Simulation summary

1. Y(OH)F(H2O)-OY(OH)2(H2O)(aq), before any attack on the bond shown by the dash, its lowest tautomer has a proton moved: B3LYP-D4/C-PCM Y–O distance to the leaving group 2.242 Å
2. Y(OH)2(H2O)-OSi(OH)3(aq), before any attack on the bond shown by the dash: B3LYP-D4/C-PCM Y–O distance to the leaving group 2.156 Å
3. gaseous YOCl⁺, doublet, cation of: chlorooxoyttrium: ωB97X-D3(BJ) Y–O distance 2.000 Å, Y–Cl distance 2.337 Å, chlorine–yttrium–oxygen angle 110 degrees
4. first intermediate on the reaction path for Y–O cleavage by HF2⁻(aq) in Y2O3 modeled as the YCl2(H2O)-OY(OH)2(H2O) cluster, 3 further explicit waters, etchant at 1 mol/L, a path on which the metal first binds the new group; at this point: with the bond whole and a new group other than water on the metal: B3LYP-D4/C-PCM Y–O distance to the leaving group 2.270 Å, new Y–F bond length 2.123 Å, angle between the newly bound group and the leaving group at the reaction center 100 degrees
5. the third intermediate in the aqueous cleavage of the Y-O bond of YCl2(H2O)-OY(OH)2(H2O) (a cluster model of Y2O3) by H2O2 (keeping its O-O bond), 3 further explicit waters, etchant at 1 mol/L, a path on which the metal first binds the new group; at this point: with the bond whole and a new group other than water on the metal: B3LYP-D4/C-PCM Y–O distance to the leaving group 2.496 Å
6. gaseous YOBr, name: bromooxoyttrium: ωB97X-D3(BJ) Y–O distance 1.794 Å, Y–Br distance 2.638 Å, bromine–yttrium–oxygen angle 122 degrees
7. the first intermediate in the aqueous cleavage of the Y-O bond of Y(OH)2(H2O)-OSi(OH)3 (a cluster model of a silicate of Y) by HF2⁻, 3 further explicit waters, etchant at 1 mol/L, a path on which the metal first binds the new group; at this point: with the bond whole and a new group other than water on the metal: B3LYP-D4/C-PCM Y–O distance to the leaving group 2.257 Å, new Y–F bond length 2.136 Å, angle between the newly bound group and the leaving group at the reaction center 168 degrees
8. third activated complex of the reaction in which an aqueous HF2⁻ ion breaks the yttrium–oxygen bond of the Y2O3 model compound Y(OH)2(H2O)-OY(OH)2(H2O), 3 further explicit waters, etchant at 1 mol/L, a path on which the metal first binds the new group; at this point: Y-O breaks: B3LYP-D4/C-PCM Y–O distance to the leaving group 3.186 Å, magnitude of the imaginary wavenumber 100 1/cm